With LDA, we obtain for Fe<sub>6</sub>AlGaB (P-6) (remark: doubtful: it includes the strain energy of another functional's geometry) a formation energy referenced to the P-62m phases of Fe<sub>6</sub>Al<sub>2</sub>B and Fe<sub>6</sub>Ga<sub>2</sub>B of 0.300 meV atom⁻¹.